Relaxed structures from a DFT study of an O vacancy near the interface of amorphous SiO2 on β-Ga2O3(010)

They can include metastable forms and reference structures, such as a clean host or a free molecule. Learned potentials proposed many of the starting structures, and made any amorphous part.

A periodic cell (Ga64O175Si40, charge +2), relaxed in r2SCAN:
279
Lattice="12.2476 0 0 -2.7362 11.2917 0 0 0 24.9266" pbc="T T T"
O 1.228 3.051 0.215
O 9.96 2.713 0.447
O 8.767 5.106 0.356
Ga 6.756 5.104 0.511
Ga 9.792 6.707 0.469
Ga 0.231 4.526 0.589
O 7.659 10.482 0.561
Ga 4.134 0.91 0.654
O 6.123 1.344 0.82
O 5.28 4.18 0.757
O 4.607 7.025 0.788
O 8.407 8.042 0.781
O 3.98 9.597 0.8
O 1.119 6.101 0.895
O 2.246 0.635 1.007
O 0.627 8.813 1.031
Ga 5.57 10.364 0.982
Ga -2.111 11.147 0.968
Ga 2.886 6.406 1.19
O -1.491 6.823 2.052
O -0.731 4.138 2.177
Ga 0.417 7.445 2.221
Ga 2.876 9.527 2.208
O -2.214 9.76 2.204
O 0.003 1.144 2.27
Ga 4.469 3.829 2.271
O 6.951 5.905 2.275
O 1.801 10.967 2.342
Ga 7.091 1.53 2.4
Ga 1.854 1.815 2.377
O 3.771 2.134 2.364
O 7.839 3.221 2.382
Ga 9.753 3.384 2.363
Ga 5.667 7.205 2.388
O 6.334 8.933 2.376
O 8.361 0.189 2.51
O 3.155 5.117 2.476
O 2.452 7.687 2.525
Ga 8.272 9.074 2.472
Ga 11.241 0.878 3.746
Ga 0.265 4.315 3.733
Ga 7.247 4.586 3.722
O 9.249 4.817 3.748
Ga 9.876 6.567 3.682
Ga -1.07 9.945 3.711
Ga 4.283 0.696 3.845
O 10.023 2.247 3.817
O 1.511 2.975 3.81
O 0.068 8.52 3.807
O 3.951 9.631 3.837
O 2.27 0.415 3.878
O 6.106 1.317 3.927
O 5.429 4.002 3.865
O 0.867 6.061 3.857
O 4.731 6.918 3.921
O 8.598 7.881 3.859
Ga 5.77 10.209 3.929
O 7.826 10.427 3.885
Ga 2.875 6.319 3.961
O -0.059 1.086 5.329
Ga 1.766 1.716 5.286
Ga 9.712 3.431 5.32
O -0.716 4.056 5.279
O 7.037 5.719 5.337
O -1.45 6.742 5.281
O -2.04 9.701 5.317
Ga 7.129 1.449 5.43
O 3.761 1.981 5.38
O 7.757 3.193 5.359
Ga 4.41 3.738 5.376
O 3.147 5.08 5.402
Ga 5.783 7.051 5.418
Ga 0.373 7.366 5.353
O 2.366 7.611 5.442
O 6.335 8.84 5.401
Ga 8.356 9.106 5.364
Ga 2.975 9.389 5.352
O 1.717 10.724 5.38
O 8.322 0.056 5.468
Ga 11.177 0.856 6.832
O 9.938 2.191 6.808
O 1.525 2.881 6.788
Ga 0.308 4.247 6.778
Ga 7.237 4.501 6.824
O 9.217 4.727 6.835
Ga 9.766 6.505 6.771
O 8.562 7.888 6.838
O 2.289 0.355 6.907
Ga 4.255 0.607 6.86
O 6.074 1.192 6.931
O 5.409 3.91 6.937
O 0.911 5.993 6.901
Ga 2.909 6.25 6.88
O 4.763 6.842 6.948
O 3.923 9.534 6.949
Ga -1.042 9.863 6.859
Ga 5.782 10.107 6.909
O 7.82 10.392 6.908
O 0.148 8.468 6.967
Ga 1.741 1.698 8.232
Ga 9.724 3.331 8.3
O -0.7 3.943 8.287
O 3.161 4.995 8.342
O -1.504 6.632 8.344
Ga 8.333 9.09 8.322
O -0.034 0.97 8.366
O 3.748 2.015 8.428
O 7.718 3.079 8.363
O 7.077 5.672 8.401
O 6.292 8.812 8.434
O -2.044 9.612 8.405
O 8.26 0 8.458
Ga 7.04 1.357 8.476
Ga 4.503 3.759 8.55
Ga 5.795 7.002 8.482
Ga 0.341 7.18 8.473
Ga 2.897 9.344 8.464
O 1.702 10.737 8.486
O 2.317 7.572 8.553
O 10.057 2.068 9.807
O 1.422 2.741 9.782
Ga 0.253 4.147 9.813
O 9.312 4.571 9.785
Ga 2.857 6.098 9.8
Ga 9.619 6.389 9.754
O 8.475 7.82 9.751
Ga 11.266 0.738 9.922
Ga 4.15 0.793 9.863
Ga 7.354 4.354 9.875
O 0.94 5.836 9.86
Ga 5.784 10.106 9.881
O 7.793 10.354 9.91
O 2.288 0.169 10.003
O 5.994 1.187 10.019
O 4.701 6.882 9.965
O 3.862 9.556 10.048
Ga -1.068 9.695 9.955
O 5.481 4.148 10.115
O -0.198 8.096 10.196
Ga 1.756 1.64 11.252
O 7.847 3.107 11.253
Ga 9.717 3.105 11.306
Ga 5.311 5.802 11.345
Ga 8.128 8.802 11.292
O 3.591 1.926 11.373
O -0.702 3.828 11.398
O 3.395 5.215 11.37
O 7.325 5.767 11.361
O 9.906 9.608 11.384
O 8.052 0.081 11.526
O 0.055 0.842 11.592
Ga 6.952 1.59 11.575
O 10.002 6.382 11.61
O 6.288 9.149 11.552
Ga 3.113 9.693 11.679
Ga -0.425 7.074 11.867
O 1.421 10.134 11.878
Ga 3.415 3.588 12.124
Si 8.489 6.289 12.449
O 1.611 3.23 12.489
Si -2.276 10.789 12.503
Si 5.588 10.174 12.644
O 0.445 5.721 12.731
Si 0.241 4.137 12.753
O 8.204 7.804 12.825
O 9.851 2.185 12.866
O -0.742 11.082 12.932
O 5.848 1.506 12.977
O -0.357 8.471 12.987
O 5.129 6.277 13.099
O 4.166 9.555 13.087
Si 0.391 9.864 13.14
O 4.56 3.779 13.65
O 8.72 5.265 13.661
O 8.993 10.41 13.676
O 6.435 10.676 13.879
O -0.425 3.464 14.047
Si 5.708 2.58 14.143
Si 10.526 2.505 14.289
O 7.07 3.383 14.343
Si 4.544 5.412 14.301
O 1.056 9.97 14.585
Si 7.812 10.863 14.708
O 3.001 5.587 14.774
Si 8.31 4.264 14.888
O 10.865 1.11 15.047
O 9.538 3.316 15.258
O 5.124 1.901 15.448
O 5.523 5.415 15.547
O 1.312 7.503 15.652
Si 1.273 9.113 15.952
O 7.73 9.911 15.977
Si 2.368 6.339 16.1
O 7.949 5.018 16.249
O 7.03 7.411 16.367
Si 6.641 5.883 16.626
O 5.221 9.276 16.643
O 2.698 9.559 16.551
O 3.651 7.113 16.737
Si 6.779 8.923 16.84
Si 4.66 2.04 16.985
O 0.158 9.508 17.038
O 3.147 1.49 17.064
O 1.688 5.258 17.118
Si 3.856 8.659 17.221
O 4.723 3.597 17.426
O 5.623 1.196 17.966
O 6.178 5.584 18.145
O 0.847 1.895 18.325
O 10.57 2.143 18.392
O 7.076 9.034 18.399
Si 2.372 1.421 18.488
O 8.017 2.022 18.518
O 8.832 10.965 18.482
Si 0.016 9.712 18.646
O -0.486 5.388 18.749
Si 1.124 5.486 18.657
Si 5.317 4.35 18.751
O 3.741 8.613 18.836
Si 11.774 1.222 18.937
O 1.604 7.001 18.917
O -0.417 11.207 19.022
O -1.132 8.681 19.079
Si 6.562 1.744 19.175
Si 9.304 2.682 19.236
O 9.431 4.288 19.35
Si 7.904 9.974 19.392
O 3.156 2.379 19.515
O 1.378 9.476 19.484
O 6.113 3.245 19.625
Si 2.377 8.214 19.632
O 4.151 4.849 19.743
O 1.656 4.487 19.823
Si 10.601 5.274 19.881
O 9.886 6.681 20.161
Si 3.038 3.792 20.313
Si 10.178 8.247 20.3
O 8.778 9.013 20.321
O 6.484 0.707 20.399
O 6.94 10.839 20.355
O 11.696 1.175 20.574
O 9.297 2.12 20.758
O 2.642 7.777 21.148
Si 10.199 0.85 21.202
O -0.948 4.835 21.295
O -1.355 8.652 21.695
Si 5.767 0.368 21.819
O 4.264 0.952 21.814
O 3.247 3.426 21.876
O 3.207 10.084 22.131
Si 2.849 8.566 22.539
O 10.09 0.588 22.746
Si 3.469 2.026 22.76
Si 11.145 4.212 22.759
O -0.199 2.88 22.883
O 9.562 3.825 22.942
O 6.574 1.174 22.963
O 1.955 1.448 22.989
Si -1.863 8.725 23.208
O 4.082 7.74 23.252
O 1.511 8.427 23.448
O 8.835 9.302 23.372
O 10.347 7.256 23.818
Si 0.8 2.086 23.877
O 6.407 6.285 24.048
O -0.826 5.016 24.143
O -0.878 9.696 24.061
O 4.111 2.224 24.202
Si 5.306 7.431 24.224
O 6.226 8.821 24.317
Si 7.039 1.554 24.413
O 7.521 3.13 24.382
Si 9.032 3.711 24.435
O 1.56 10.786 24.437
O -0.117 0.843 24.495
Ga 10.233 0.932 24.481
Si 0.73 9.443 24.488
Si 7.816 9.091 24.579
O 8.362 0.639 24.793

A periodic cell (Ga64O175Si40, charge +2), relaxed in HSE06:
279
Lattice="12.2476 0 0 -2.7362 11.2917 0 0 0 24.9266" pbc="T T T"
O 1.217 3.071 0.169
O 8.762 5.119 0.35
O 9.954 2.73 0.438
Ga 6.742 5.102 0.498
Ga 9.767 6.728 0.492
O 7.632 10.492 0.547
Ga 0.227 4.536 0.563
Ga 4.129 0.9 0.654
O 6.127 1.352 0.822
O 5.282 4.168 0.763
O 4.605 7.026 0.772
O 8.4 8.064 0.793
O 4.013 9.599 0.825
O 1.12 6.098 0.905
O 2.242 0.648 1.021
O 0.576 8.799 1.009
Ga 5.587 10.392 0.988
Ga -2.124 11.187 0.991
Ga 2.883 6.417 1.187
O -1.503 6.827 2.063
O -0.726 4.148 2.164
Ga 0.41 7.451 2.215
Ga 2.904 9.54 2.222
O -2.231 9.79 2.212
O 0.014 1.164 2.295
Ga 4.465 3.832 2.271
O 6.935 5.909 2.26
O 1.808 10.963 2.349
Ga 7.094 1.543 2.401
Ga 1.876 1.797 2.417
O 3.778 2.133 2.379
O 7.849 3.227 2.387
Ga 9.758 3.398 2.362
Ga 5.663 7.22 2.372
O 6.342 8.941 2.389
O 8.357 0.199 2.521
O 3.169 5.136 2.472
O 2.447 7.704 2.512
Ga 8.27 9.082 2.487
Ga 0.269 4.321 3.721
Ga 7.245 4.599 3.709
O 9.246 4.828 3.746
Ga 9.878 6.574 3.694
Ga -1.078 9.946 3.718
Ga 4.297 0.696 3.85
Ga 11.241 0.889 3.759
O 10.034 2.264 3.814
O 1.513 2.98 3.819
O 0.052 8.517 3.805
O 2.277 0.412 3.891
O 6.115 1.324 3.93
O 5.433 4.002 3.86
O 0.874 6.066 3.855
O 4.733 6.935 3.909
O 8.61 7.897 3.87
O 3.957 9.636 3.853
Ga 5.774 10.217 3.937
O 7.826 10.44 3.896
Ga 2.877 6.33 3.955
O -0.054 1.089 5.336
Ga 1.77 1.723 5.294
Ga 9.714 3.442 5.319
O -0.713 4.067 5.27
O 7.026 5.722 5.326
O -1.447 6.743 5.288
O -2.038 9.712 5.327
Ga 7.132 1.456 5.435
O 3.763 1.987 5.384
O 7.766 3.196 5.364
Ga 4.417 3.743 5.371
O 3.165 5.093 5.393
Ga 5.779 7.059 5.409
Ga 0.374 7.37 5.352
O 2.365 7.619 5.439
O 6.34 8.845 5.409
Ga 8.358 9.116 5.374
Ga 2.98 9.394 5.365
O 1.732 10.735 5.385
O 8.314 0.055 5.478
Ga 11.181 0.86 6.837
O 9.954 2.204 6.807
O 1.516 2.887 6.788
Ga 0.304 4.256 6.772
Ga 7.241 4.511 6.814
O 9.218 4.739 6.831
Ga 9.773 6.514 6.779
O 8.576 7.902 6.845
O 2.296 0.359 6.915
Ga 4.261 0.613 6.862
O 6.077 1.204 6.935
O 5.415 3.913 6.929
O 0.919 5.996 6.896
Ga 2.913 6.254 6.869
O 4.765 6.853 6.94
Ga -1.041 9.867 6.87
Ga 5.781 10.107 6.917
O 7.819 10.399 6.915
O 0.139 8.465 6.971
O 3.921 9.535 6.962
Ga 1.738 1.709 8.225
Ga 9.728 3.34 8.298
O -0.697 3.952 8.283
O 3.179 5.008 8.328
Ga 8.336 9.1 8.328
O -0.029 0.968 8.366
O 3.743 2.03 8.428
O 7.728 3.08 8.362
O 7.071 5.675 8.391
O -1.502 6.634 8.351
O 6.292 8.814 8.441
O -2.037 9.618 8.419
Ga 7.04 1.364 8.48
Ga 4.512 3.768 8.54
Ga 5.791 7.005 8.477
Ga 0.345 7.174 8.478
Ga 2.897 9.352 8.48
O 1.717 10.756 8.486
O 5.51 11.288 8.467
O 2.31 7.585 8.565
O 10.079 2.079 9.807
O 1.408 2.728 9.783
Ga 0.254 4.145 9.811
O 9.312 4.58 9.78
O 0.955 5.824 9.835
Ga 2.86 6.095 9.79
Ga 9.622 6.396 9.761
O 8.482 7.828 9.755
Ga 11.274 0.738 9.923
Ga 4.148 0.813 9.854
Ga 7.36 4.358 9.863
Ga 5.779 10.107 9.885
O 7.795 10.36 9.904
O 2.306 0.155 10.026
O 5.991 1.202 10.019
O 4.699 6.876 9.959
Ga -1.07 9.689 9.974
O 5.492 4.157 10.097
O 3.853 9.558 10.069
O -0.221 8.08 10.22
Ga 1.759 1.635 11.249
O 7.854 3.107 11.238
Ga 9.72 3.108 11.302
Ga 5.306 5.791 11.333
Ga 8.126 8.807 11.29
O 3.585 1.938 11.372
O -0.703 3.841 11.396
O 3.403 5.195 11.351
O 7.318 5.767 11.357
O 9.895 9.617 11.397
O 8.038 0.095 11.531
O 0.063 0.837 11.594
Ga 6.945 1.604 11.575
O 9.986 6.381 11.618
O 6.295 9.18 11.552
Ga 3.114 9.672 11.705
Ga -0.457 7.086 11.899
O 1.419 10.071 11.917
Ga 3.403 3.589 12.144
Si 8.473 6.293 12.446
O 1.601 3.235 12.487
Si -2.274 10.793 12.517
Si 5.592 10.197 12.645
O 0.442 5.727 12.718
Si 0.236 4.146 12.75
O 8.188 7.805 12.816
O 9.856 2.216 12.873
O -0.74 11.079 12.939
O 5.847 1.535 12.98
O -0.404 8.473 13.025
O 5.113 6.266 13.087
O 4.185 9.56 13.097
Si 0.373 9.849 13.165
O 4.553 3.783 13.666
O 8.698 5.276 13.661
O 9.002 10.432 13.699
O 6.446 10.706 13.868
O -0.425 3.485 14.05
Si 5.705 2.591 14.157
Si 10.525 2.529 14.295
Si 4.541 5.418 14.302
O 7.063 3.392 14.367
O 1.03 9.963 14.608
Si 7.81 10.888 14.714
O 3.001 5.599 14.773
Si 8.304 4.281 14.894
O 10.86 1.134 15.05
O 9.538 3.344 15.259
O 5.123 1.9 15.454
O 5.52 5.435 15.544
O 1.301 7.495 15.656
Si 1.251 9.099 15.966
O 7.703 9.934 15.978
Si 2.364 6.34 16.099
O 7.946 5.045 16.248
O 7.013 7.43 16.365
Si 6.635 5.901 16.625
O 5.196 9.285 16.634
O 2.672 9.556 16.56
O 3.639 7.121 16.735
Si 6.754 8.94 16.832
Si 4.662 2.038 16.991
O 0.133 9.477 17.049
O 3.151 1.486 17.068
O 1.694 5.253 17.113
Si 3.838 8.665 17.22
O 4.729 3.592 17.428
O 5.627 1.196 17.968
O 6.171 5.589 18.139
O 0.848 1.86 18.324
O 10.575 2.084 18.382
O 7.037 9.045 18.391
Si 2.376 1.404 18.489
O 8.027 1.984 18.519
O 8.844 10.919 18.496
Si 5.328 4.346 18.748
O -0.472 5.367 18.737
Si 1.135 5.47 18.651
Si -0.007 9.69 18.653
O 3.726 8.617 18.832
Si 11.782 1.177 18.936
O 1.615 6.979 18.924
O -0.408 11.192 19.02
O -1.166 8.677 19.083
Si 6.569 1.739 19.174
Si 9.319 2.643 19.222
O 9.454 4.247 19.313
Si 7.89 9.946 19.394
O 3.157 2.364 19.514
O 1.351 9.443 19.488
O 6.145 3.249 19.606
Si 2.371 8.203 19.632
O 1.672 4.472 19.811
O 4.168 4.826 19.75
Si 10.606 5.244 19.854
O 9.874 6.642 20.12
Si 3.047 3.775 20.31
Si 10.145 8.207 20.288
O 8.734 8.949 20.31
O 6.473 0.718 20.407
O 6.942 10.822 20.357
O 11.704 1.14 20.57
O 9.317 2.104 20.749
O 2.65 7.783 21.146
Si 10.208 0.829 21.197
O -0.956 4.814 21.272
O -1.396 8.596 21.684
Si 5.764 0.373 21.827
O 4.26 0.944 21.826
O 3.25 3.415 21.872
O 3.21 10.091 22.132
Si 2.86 8.571 22.534
O 10.093 0.568 22.738
Si 11.136 4.2 22.738
Si 3.459 2.018 22.762
O -0.233 2.853 22.862
O 9.551 3.836 22.937
O 6.568 1.181 22.97
O 1.941 1.453 22.978
O 4.095 7.745 23.236
Si -1.861 8.713 23.205
O 8.845 9.301 23.387
O 1.536 8.421 23.453
Si 0.785 2.092 23.859
O 10.354 7.265 23.855
O 6.394 6.271 24.034
O -0.852 9.697 23.998
O -0.811 5.014 24.102
O 4.096 2.21 24.204
Si 5.311 7.428 24.21
O 6.237 8.805 24.302
Si 7.035 1.57 24.415
O 7.518 3.145 24.38
Si 9.028 3.728 24.43
O -0.126 0.857 24.507
Ga 10.226 0.948 24.462
Si 0.728 9.432 24.476
O 1.565 10.769 24.456
Si 7.813 9.098 24.579
O 8.36 0.664 24.794

A periodic cell (Ga64O175Si40, charge +1, net moment 1 μB), relaxed in HSE06:
279
Lattice="12.2476 0 0 -2.7362 11.2917 0 0 0 24.9266" pbc="T T T"
O 1.218 3.091 0.143
O 9.95 2.736 0.441
O 8.761 5.129 0.359
Ga 6.736 5.097 0.526
Ga 9.772 6.738 0.489
O 7.624 10.5 0.536
Ga 0.225 4.54 0.573
Ga 4.121 0.906 0.668
O 6.124 1.357 0.827
O 5.27 4.168 0.789
O 4.605 7.031 0.787
O 8.403 8.073 0.79
O 4.009 9.61 0.817
O 1.127 6.097 0.91
O 2.232 0.665 1.03
O 0.549 8.79 0.996
Ga 5.585 10.396 0.991
Ga -2.138 11.215 1.008
Ga 2.887 6.414 1.213
O -1.503 6.826 2.059
O -0.721 4.146 2.174
Ga 0.415 7.453 2.222
Ga 2.908 9.547 2.226
O -2.233 9.801 2.207
O 0.012 1.181 2.312
Ga 4.463 3.835 2.307
O 6.93 5.906 2.28
Ga 7.095 1.549 2.406
O 3.782 2.132 2.387
O 7.845 3.234 2.391
Ga 9.756 3.411 2.381
Ga 5.665 7.222 2.394
O 6.341 8.945 2.38
O 1.801 10.964 2.356
O 8.358 0.204 2.516
Ga 1.886 1.785 2.459
O 3.17 5.142 2.504
O 2.443 7.715 2.515
Ga 8.269 9.089 2.49
Ga 0.275 4.318 3.738
Ga 7.242 4.592 3.746
O 9.246 4.833 3.747
Ga 9.879 6.578 3.693
Ga -1.079 9.945 3.718
Ga 11.239 0.898 3.778
O 10.031 2.272 3.826
O 1.522 2.981 3.844
O 0.047 8.515 3.802
O 3.957 9.644 3.847
O 2.278 0.411 3.899
Ga 4.304 0.694 3.871
O 6.118 1.325 3.93
O 5.424 4.004 3.893
O 0.875 6.066 3.857
O 4.731 6.941 3.926
O 8.611 7.9 3.864
Ga 5.775 10.221 3.941
O 7.826 10.447 3.885
Ga 2.876 6.335 3.993
O -0.05 1.095 5.345
Ga 1.779 1.717 5.333
Ga 9.718 3.448 5.34
O -0.704 4.065 5.284
O 7.019 5.718 5.348
O -1.449 6.741 5.284
O -2.041 9.715 5.318
Ga 7.134 1.458 5.439
O 3.765 1.99 5.393
O 7.762 3.202 5.362
Ga 4.409 3.75 5.414
O 3.162 5.107 5.438
Ga 5.777 7.062 5.433
Ga 0.373 7.367 5.361
O 2.358 7.626 5.438
O 6.343 8.848 5.393
Ga 8.356 9.12 5.379
Ga 2.977 9.397 5.364
O 1.735 10.743 5.392
O 8.324 0.065 5.468
O 9.964 2.209 6.813
O 1.528 2.882 6.822
Ga 0.314 4.248 6.794
Ga 7.233 4.504 6.848
O 9.222 4.737 6.827
Ga 9.771 6.514 6.78
O 8.575 7.902 6.837
O 2.293 0.36 6.908
Ga 4.265 0.612 6.896
Ga 11.191 0.864 6.853
O 6.081 1.208 6.932
O 0.911 5.995 6.903
Ga 2.911 6.264 6.938
O 3.932 9.544 6.939
Ga -1.048 9.869 6.867
Ga 5.786 10.117 6.918
O 7.828 10.403 6.896
O 5.396 3.917 6.974
O 4.771 6.853 6.962
O 0.126 8.464 6.956
Ga 1.764 1.691 8.27
O 7.736 3.088 8.348
Ga 9.738 3.339 8.312
O -0.688 3.957 8.304
O -1.506 6.628 8.346
Ga 8.323 9.099 8.331
O 8.273 0.018 8.441
O -0.022 0.972 8.378
O 3.167 5.04 8.416
O 7.087 5.675 8.405
O 6.305 8.817 8.41
O -2.049 9.62 8.405
Ga 7.047 1.368 8.479
O 3.75 2.004 8.465
Ga 5.808 7.008 8.496
Ga 0.341 7.187 8.476
O 2.318 7.578 8.513
Ga 2.928 9.355 8.478
O 1.711 10.736 8.476
Ga 4.477 3.765 8.594
O 8.479 7.819 9.748
O 10.084 2.076 9.802
O 1.417 2.736 9.808
Ga 0.266 4.152 9.835
O 9.318 4.573 9.789
Ga 9.625 6.393 9.764
Ga 4.179 0.728 9.92
Ga 11.267 0.727 9.928
Ga 7.365 4.34 9.884
O 0.928 5.853 9.889
Ga 2.853 6.181 9.886
Ga 5.738 10.115 9.881
O 7.79 10.351 9.89
O 2.288 0.165 9.995
O 5.995 1.219 9.998
O 4.738 6.879 9.986
O 3.883 9.579 10.021
Ga -1.083 9.696 9.963
O 5.502 4.16 10.119
O -0.21 8.103 10.164
O 7.845 3.059 11.22
Ga 1.763 1.621 11.266
Ga 9.706 3.092 11.301
Ga 8.102 8.805 11.279
O 3.588 1.917 11.389
O -0.702 3.817 11.411
O 3.427 5.181 11.386
Ga 5.328 5.779 11.351
O 7.358 5.751 11.371
O 9.888 9.609 11.383
O 8.11 0.089 11.502
O 6.274 9.131 11.514
O 0.052 0.833 11.587
Ga 6.949 1.525 11.567
O 10.029 6.393 11.606
Ga 2.994 9.031 11.618
Ga -0.359 7.072 11.844
O 1.515 10.181 11.857
Ga 3.411 3.567 12.155
Si 8.521 6.3 12.44
O 1.606 3.216 12.509
Si -2.275 10.784 12.502
Si 5.509 10.136 12.59
Si 0.233 4.116 12.768
O 0.431 5.697 12.754
O 8.215 7.807 12.809
O 9.824 2.224 12.883
O -0.298 8.497 12.921
O -0.735 11.089 12.887
O 5.872 1.558 12.986
O 4.11 9.504 12.983
O 5.166 6.239 13.113
Si 0.454 9.897 13.058
O 4.545 3.771 13.696
O 8.751 5.294 13.668
O 8.989 10.441 13.681
O 6.395 10.617 13.826
O -0.423 3.434 14.063
Si 5.732 2.604 14.156
Si 10.501 2.513 14.301
Si 4.545 5.406 14.311
O 7.069 3.442 14.364
O 1.012 9.989 14.56
Si 7.751 10.854 14.66
O 3 5.608 14.762
Si 8.323 4.307 14.892
O 10.776 1.098 15.04
O 9.54 3.353 15.276
O 5.182 1.906 15.47
O 5.491 5.421 15.583
O 1.287 7.511 15.62
Si 1.23 9.122 15.905
O 7.682 9.916 15.946
Si 2.349 6.359 16.07
O 7.952 5.074 16.244
O 6.976 7.432 16.383
O 2.642 9.576 16.534
Si 6.625 5.898 16.633
O 5.167 9.306 16.609
O 3.613 7.141 16.725
Si 6.722 8.952 16.811
Si 4.685 2.031 16.99
O 0.115 9.477 17.011
O 3.17 1.486 17.054
O 1.678 5.276 17.095
Si 3.808 8.688 17.191
O 4.737 3.58 17.447
O 5.631 1.186 17.986
O 6.185 5.576 18.156
O 0.852 1.862 18.297
O 10.58 2.097 18.378
O 6.996 9.083 18.373
Si 2.38 1.401 18.465
O 8.031 1.979 18.532
O 8.838 10.927 18.478
Si 1.135 5.473 18.639
Si -0.02 9.685 18.612
O -0.473 5.371 18.738
Si 5.337 4.337 18.76
O 3.708 8.643 18.808
Si 11.788 1.182 18.919
O 1.619 6.972 18.942
O -0.421 11.187 18.988
O -1.18 8.676 19.055
Si 6.573 1.733 19.187
Si 9.324 2.648 19.222
O 9.452 4.252 19.311
Si 7.875 9.958 19.37
O 3.152 2.349 19.509
O 1.33 9.441 19.463
O 6.15 3.242 19.625
Si 2.366 8.217 19.619
O 1.672 4.459 19.786
O 4.169 4.814 19.758
Si 10.604 5.249 19.852
O 9.867 6.645 20.11
Si 3.042 3.762 20.3
Si 10.132 8.212 20.263
O 8.715 8.943 20.272
O 6.48 0.713 20.421
O 6.949 10.836 20.353
O 11.719 1.143 20.554
O 9.337 2.116 20.752
O 2.663 7.818 21.137
Si 10.227 0.838 21.192
O -0.966 4.825 21.276
O -1.419 8.606 21.663
Si 5.766 0.38 21.84
O 4.256 0.936 21.83
O 3.238 3.404 21.864
O 3.229 10.103 22.163
Si 2.87 8.578 22.54
O 10.108 0.575 22.732
Si 11.127 4.208 22.742
Si 3.45 2.012 22.763
O -0.245 2.857 22.852
O 9.542 3.847 22.944
O 6.558 1.211 22.973
O 1.929 1.451 22.973
O 4.095 7.738 23.241
Si -1.868 8.717 23.19
O 1.54 8.428 23.449
O 8.839 9.307 23.379
O 10.343 7.268 23.841
Si 0.777 2.103 23.853
O -0.848 9.697 23.968
O -0.815 5.018 24.108
O 6.385 6.259 24.052
O 4.087 2.208 24.203
Si 5.308 7.423 24.224
O 6.238 8.798 24.296
Si 7.03 1.582 24.422
O 7.513 3.157 24.394
Si 9.025 3.739 24.442
O -0.134 0.873 24.514
Ga 10.218 0.957 24.46
Si 0.721 9.433 24.472
O 1.554 10.773 24.467
Si 7.811 9.103 24.576
O 8.355 0.669 24.784
